DFT results

Calculations on the gas-phase reaction GaH2(NH2) → GaH + NH3 with ωB97M(2)//PBE0-D3(BJ) (remark: not checked against measurements) yield a reaction enthalpy ΔHr at T = 298 K of 116.8 kJ/mol.
Calculations on an O atom (bonded to 1 In, 1 Ga and 2 Zn at 1.85 to 2.36 Å) in glassy InGaZnO4 (sample 4, generated by quenching, no defect introduced) with DFT-r2SCAN (remark: such values missed their lab check; a learned potential made the glass) yield a ¹⁷O quadrupole coupling C_Q (eQV_zz/h) of -3.25 MHz and a η (EFG) of 0.81.
With ωB97M-V/SMD//B3LYP-D4, we obtain for the transition state in the aqueous cleavage of the Sn-O bond of Sn(OH)3-OSn(OH)3 (a cluster model of SnO2) by acid hydrolysis with H3O⁺ (6 further explicit waters, etchant at 1 mol/L, hydrolysis; at this point: Sn-O breaks) a Sn–O(leaving group) Wiberg bond index of 0.03, an IAO charge on the central Sn atom of 2.00 e and a leaving-oxygen IAO charge of -0.86 e.
With r²SCAN+rVV10, we obtain for GaMe3 adsorbed on fluorinated bixbyite In2O3(111), with 3.4 bridging F per nm² (molecular adsorption, coverage 0.56 nm⁻²) (remark: at best metastable, as a reacted form is lower in r2SCAN+rVV10) an E_def(surface) of 0.32 eV, a distortion energy of the adsorbate, E_dist,ads of 0.96 eV, an interaction energy of the strained adsorbate and surface in the distortion/interaction analysis of -2.69 eV and a dispersion component of the adsorption energy from the nonlocal correlation functional of -0.47 eV.
Calculations on the reaction acetone → C3H5O* + H* (by C-H scission, on the surface's metal atoms) on clean TiN(100) (surface cell area 1.16 nm²) with rev-vdW-DF2//r²SCAN+rVV10 (remark: not checked against measurements) yield an energy of the adsorbed products relative to the separated reactants of -0.84 eV.
With ωB97M-V/SMD//B3LYP-D4, we obtain for the second transition state in the aqueous cleavage of the In-O bond of In(OH)2(H2O)-OIn(OH)2(H2O) (a cluster model of In2O3) by NH2OH (by its O) (3 further explicit waters, etchant at 1 mol/L, a path on which the metal first binds the new group; at this point: H transfer) an In–O(leaving group) Wiberg bond index of 0.37, an IAO charge on the central In atom of 1.56 e and a leaving-oxygen IAO charge of -0.91 e.
Calculations on the (110) antiphase boundary in AlSb (F-43m, No. 216) (after a lateral shift from the ideal structure, 2% in-plane biaxial compressive strain, fault spacing 31 Å) with TASK on r²SCAN geometries (remark: not checked against measurements) yield a calculated band gap reduction of 0.296 eV, a valence band edge shift with respect to the perfect crystal of 0.188 eV and a conduction band offset relative to the perfect crystal (positive upward) of -0.108 eV.
With DFT-PBEsol, we obtain for Lu-substituted wurtzite Al0.83Sc0.17N (2.08% cation-site substitution) (zero pressure, single Al39Sc8LuN48 SQS realization, uniform (no nucleation or domain walls) switching through the layered hexagonal structure) (remark: not checked against measurements) a ferroelectric switching barrier of 114.4 meV per formula unit, an energy difference between the reversed and initial states at fixed dopant positions of 1.0 meV per formula unit and a switched charge density along c divided by two (Ps) of 121.6 μC/cm².
Calculations on RuO3 adsorbed on Ru(0001) precovered with 7.9 CO per nm² (1.02 nm² cell) with rev-vdW-DF2 (remark: this method missed its lab check on clean surfaces) yield an energy of adsorption (negative = exothermic) of -3.98 eV and a shift in adsorption energy vs. the clean surface (positive if weaker) of 0.95 eV.
With HSE06 on r²SCAN+rVV10 geometries, we obtain for polar o-HfO2 co-doped on the cation sublattice with In (3.12%) and Nb (3.12%) (0 GPa, one Hf30InNbO64 quasirandom supercell, spatially uniform +P to −P switching, cross-plane oxygen motion through Pbcm) a calculated bandgap (at the transition state) of 4.8 eV.
With RPBE + Boltzmann transport, we obtain for L10 PdZn (remark: the same calculation in r2SCAN missed its lab check) an EMFP at 295 K, ∥ a (ρλ product / phonon-limited resistivity) of 27.9 nm, an electron mean free path λ along c at 295 K, from the ρλ product and the phonon-limited resistivity of 27.3 nm, a current-weighted electron mean free path along the a axis at 295 K of 30.5 nm and a current-weighted electron MFP along c at 295 K of 29.2 nm.
Calculations on the reaction Al(CH3)3(g) → Al(CH3)2* + CH3* (dissociative adsorption) at the two atoms of one dimer (bare Si and bare Si) on otherwise chlorine-covered, 2×1-reconstructed (001) surface of silicon (cell area 2.36 nm²) with r²SCAN+rVV10 yield a zero-point correction to the reaction energy (from the separated reactants to the product) of 0.12 eV.
Calculations on P21/c monoclinic ZrO2 with 3.12% Al and 3.12% Y cation-site substitution and 1.56% compensating O-site vacancies (0 GPa, Zr30AlYO63 quasirandom supercell, single configuration) with DFT (LDA) (remark: not checked against measurements) yield an energy relative to the polar orthorhombic Pca2_1 phase of -38.4 meV per formula unit.
Calculations on hafnium-site copper (CuHf) in ordered Hf0.5Zr0.5O2 (P2_1, No. 4) (atomically ordered alloy) with G0W0 from r²SCAN + r²SCAN relaxation energies (remark: less sure for a partly filled d or f shell; the host's gap may be too narrow; not converged with the cell's size; not checked against measurements) yield a (2-/3-) defect level above the top of the valence band of 4.33 eV.
Calculations on a Ga atom (neighbours O at 1.83, 1.83, 1.85 and 1.85 Å; nearest metal Ga at 3.04 Å; 4.7 Å from the defect) at an O vacancy holding one H (charge 0; as H on metal; the missing O was bonded to 2 Ga and 1 Zn; nearest metals Ga at 1.6 Å, Ga at 2.0 Å, Zn at 2.2 Å, Ga at 3.3 Å and Ga at 3.5 Å) in amorphous Ga-Zn oxide (Ga:Zn = 1:1) with LAK on r²SCAN geometries (remark: a learned potential made the glass; it may ionize in a larger cell; this form is never the stable one in HSE06) yield a Ns↑ − Ns↓ in the atom's PAW sphere of 0.004 electrons, a p-orbital spin population in the atom's PAW sphere of 0.002 electrons and an on-site d spin population (PAW sphere) of 0.001 electrons.
With LAK on r²SCAN geometries, we obtain for an O atom (neighbours Zn at 2.01 Å (which has 4 O), In at 2.10 Å (5 O), In at 2.12 Å (3 O); 2.85 Å from the defect) at an O vacancy (charge +1; the missing O was bonded to 1 In and 2 Zn; nearest metals In at 1.4 Å, Zn at 2.5 Å, Zn at 2.8 Å, In at 3.0 Å and Zn at 3.2 Å) in amorphous indium gallium zinc oxide with an atomic ratio of In:Ga:Zn = 2:1:3 (remark: not checked against measurements; a learned potential made the glass; this form is never the stable one in HSE06) a one-third of the trace of the ¹⁷O hyperfine tensor of -67.9 MHz, a principal ¹⁷O hyperfine coupling constant of smallest magnitude of -55.4 MHz, an oxygen-17 principal hyperfine parameter A of intermediate magnitude of -56.0 MHz and a principal value of A(¹⁷O) with the largest magnitude of -92.2 MHz.
Calculations on O ingress at the Al-terminated (110) face of Al3Ti (most weakly bound atom of a 10.0 atoms/nm² O adlayer (7 per cell), the rest remaining adsorbed, from its most stable subsurface site within 2.15 Å of the surface to its most stable site at a depth of 2.15–5 Å) with r²SCAN+rVV10 on rescaled rev-vdW-DF2 geometries (remark: not checked against measurements; the layer reconstructs the surface, and other reconstructions may be lower; metastable, as a structure with another adatom moved lies lower) yield an energy barrier for the entire pathway, neglecting zero-point vibrational energy of 1.58 eV.
Calculations on Fe on In's site in wurtzite InN (P63mc) (with the pure elements as reservoirs) with DFT-HSE06 (remark: an unsure finite-size correction; a hybrid suits this metal reservoir poorly; not checked against measurements) yield a formation energy with the Fermi level at midgap of 0.00 eV, a stable charge state q at midgap EF of 0.00 e and a defect formation energy at the valence band maximum (q = 0) of 0.00 eV.
Calculations on a complex of oxygen-site chlorine and oxygen-site nitrogen (ClO–NO) in monoclinic O2Zr (minimum-energy configuration at every charge state) with DD-r²SCAN (remark: the supercell may bias an open shell's anisotropy; unreliable, as a carrier is only weakly bound; not checked against measurements) yield a lowest diagonal component of the elastic dipole tensor in its principal axes, for charge state -1 and a Fermi level at the valence band edge (positive if it swells the crystal) of 2.0 eV, a middle principal elastic dipole moment at charge -1, Fermi level at VBM (sign convention: positive expands the crystal) of 10.3 eV and a largest principal value of the elastic dipole tensor in charge state -1 with the Fermi level at the VBM (positive for lattice expansion) of 21.7 eV.
With r²SCAN+rVV10, we obtain for an unsupported (-101) nanosheet comprising 16 cationic layers of m-HfO2 (P21/c) (uncovered surfaces) (remark: not checked against measurements) a surface formation energy (mean of both faces) of 1.8 J m⁻², a ΔE vs. bulk monoclinic (P21/c) of 250.2 meV per cation and an unsigned vacuum potential jump ΔV_vac between opposite faces of 0.00 eV.
Calculations on a pair of neutral Ge and Lu atoms in vacuum (vs. Ecm, classical scattering on the repulsive part of V(r), lowest state found) with scalar-relativistic LDA (remark: not checked against measurements) yield a momentum transfer cross-section σmt at a collision energy of 100 eV of 4.48 Å², a momentum transfer cross-section σmt at a collision energy of 300 eV of 2.88 Å², a momentum transfer cross-section σmt at a collision energy of 1000 eV of 1.64 Å² and a momentum transfer cross-section σmt at a collision energy of 3000 eV of 0.920 Å².
Calculations on the gas-phase dissociative electron attachment e⁻ + WO2(NMe2)2 → WO(NMe2)2 + O⁻ with ωB97M-V//ωB97X-D3(BJ) (remark: not checked against measurements) yield a thermochemical onset at 0 K of 5.56 eV.
With transition-state theory on HSE06-D3(BJ)//r²SCAN+rVV10, we obtain for MoCl5 adsorbed on a full inhibitor layer of ethanol (bound by EtOH + OH* → C2H5O* + H2O; 3.4 per nm²), less one molecule per cell, on non-crystalline SiO2 with 4.1 surface OH groups per square nanometer (1.45 nm² surface unit cell, gas-phase pressure of 10 Pa) (remark: not checked against measurements; one patch of a glass that a learned potential made; the slab has a lower form; with estimated vibrations) a lg θeq for molecular adsorption at 400 °C, with no reactions considered of -5.6.
Calculations on Al at the coincidence interface of Ru(0001) with Ta-terminated WC-type TaN(0001) (substituting on the most compressed Ru site, one solute atom per 1.01 nm², matched at 16:13 surface cells, rotated by 13.9°, TaN strained by 2.2% and 2.2%) with DFT-r2SCAN (remark: not checked against measurements; an idealized interface, with no sites tried inside the TaN) yield an energy change on moving the solute from a substitutional site in bulk Ru to the segregation site of -0.08 eV.